compound	symmetry	case	method	remark	defect formation enthalpy ΔH_f [eV]
tetragonal Ba2F2BrI	P4mm, tetragonal	neutral F self-interstitial (F_i), 24-atom cell, μ_i = μ_i(pure element)	PBEsol	-	-1.24
YScInN3	P2/m	neutral In-on-Y antisite, 24-atom cell, from the pure elements	mBEEF	doubtful: it includes the strain energy of another functional's geometry	4.19
Si2C	P2/m	neutral C interstitial, 24-atom cell, Si-rich	LAK	doubtful: it includes the strain energy of another functional's geometry	1.40
Mg3La4Ag	P4/mmm	neutral N interstitial, 32-atom cell, from the pure elements	r2SCAN-L	doubtful: it includes the strain energy of another functional's geometry	-2.70
orthorhombic MnWO4	Cmcm, orthorhombic	neutral vacancy on the Mn sublattice (V_Mn), 36-atom cell, μ_i = μ_i(pure element)	PBEsol	not the ground state	1.24
AlB2-type HfB2	P6/mmm, hexagonal	neutral vacancy on the B sublattice (V_B), Hf-rich limit, 24-atom supercell	SCAN	doubtful: it includes the strain energy of another functional's geometry	2.25
CaPd2SiP	I4mm	neutral Si vacancy, 25-atom cell, from the pure elements	SevenNet-l3i5 (machine-learned potential)	-	1.37
monoclinic HfSn3O8	P2, monoclinic	neutral Cu interstitial (Cu_i), 24-atom cell, μ_i = μ_i(pure element)	SevenNet-0 (machine-learned potential)	doubtful	3.45
rhombohedral Mg4AuSn	R-3m, rhombohedral	neutral O interstitial (O_i), 24-atom cell, μ_i = μ_i(pure element)	rMS-RPBEl	doubtful: it includes the strain energy of another functional's geometry	-2.38
hexagonal Nb4C2SiSn	P-6m2, hexagonal	neutral Nb-on-Si antisite (Nb_Si), 32-atom cell, μ_i = μ_i(pure element)	r2SCAN+SOC	-	2.88
Hf5ZrN6	R32	neutral N interstitial, 48-atom cell, from the pure elements	MACE-MPA-0 (machine-learned potential)	-	2.97
monoclinic Nb4Pt5Ge5	C2, monoclinic	neutral vacancy on the Pt sublattice (V_Pt) (8-fold site), 28-atom cell, μ_i = μ_i(pure element)	HSE06	-	3.71
α-NbO2	I41/a, tetragonal	neutral vacancy on the O sublattice (V_O) (site 4 of 4), Nb-rich limit, 48-atom supercell	PBEsol	-	1.86
monoclinic Cd3AsCl2Br	Pm, monoclinic	neutral vacancy on the Cl sublattice (V_Cl) (2-fold site), 28-atom cell, μ_i = μ_i(pure element)	r2SCAN	-	3.14
tetragonal Cu14ZnIn	P4/mmm, tetragonal	neutral vacancy on the Cu sublattice (V_Cu) (site 4 of 5), 32-atom cell, μ_i = μ_i(pure element)	PBEsol	-	1.37
trigonal GdH3	P-3c1, trigonal	neutral vacancy on the H sublattice (V_H) (5-fold site), Gd-rich limit, 24-atom supercell	r2SCAN	doubtful: it includes the strain energy of another functional's geometry	-0.05
NbMo3S2Se6	Cm	neutral Se-on-Mo antisite (site 1 of 3), 24-atom cell, from the pure elements	LDA	doubtful: it includes the strain energy of another functional's geometry	5.07
rhombohedral Sc2AuAl3	R-3m, rhombohedral	neutral C interstitial (C_i), 24-atom cell, μ_i = μ_i(pure element)	BEEF-vdW	doubtful: it includes the strain energy of another functional's geometry	1.32
orthorhombic Au2Ag	Pnma, orthorhombic	neutral Ag-on-Au antisite (Ag_Au) (site 2 of 2), Au-rich limit, 24-atom supercell	r2SCAN+SOC	doubtful: it includes the strain energy of another functional's geometry	0.13
monoclinic TaW2MoS8	Cm, monoclinic	neutral Mo-on-W antisite (Mo_W) (site 2 of 2), 24-atom cell, μ_i = μ_i(pure element)	r2SCAN	doubtful: it includes the strain energy of another functional's geometry	-0.21
Mg5PtZn4	P4/mmm	neutral Zn vacancy (8-fold site), 40-atom cell, from the pure elements	PBEsol	-	0.37
tetragonal MgCdZn2Te4	I-4, tetragonal	neutral vacancy on the Cd sublattice (V_Cd), 40-atom cell, μ_i = μ_i(pure element)	HSE06	doubtful: it includes the strain energy of another functional's geometry	3.48
trigonal W2SeTe3	P-3m1, trigonal	neutral W-on-Te antisite (W_Te) (site 1 of 3), 48-atom cell, μ_i = μ_i(pure element)	SevenNet-l3i5 (machine-learned potential)	doubtful: it includes the strain energy of another functional's geometry	3.99
TaW3Mo2N6	P3m1	neutral N vacancy (site 6 of 6), 48-atom cell, from the pure elements	PBEsol	-	1.59